Computed values

formula & symmetry & method & result \\
\hline
CsTa68S8 & P4/mmm & DFT (PBEsol) & cell volume per atom 18.9 Å³ per atom \\
trigonal BaSe$_{3}$S$_{4}$ & P3 & r2SCAN+rVV10 & net spin moment 0.00 Bohr magnetons per atom \\